Simulation summary

At the DFT-PBEsol level, gold palladium nickel silicide (AuPd₂NiSi₄) [Pm] shows a mean distance from the Au site to its 10 nearest neighbours of 2.709 Å. At the DFT-r2SCAN level, AgCuAu intermetallic [I4mm] (16 GPa) (remark: doubtful) shows a mean distance from the Au site to its 10 nearest neighbours of 2.728 Å.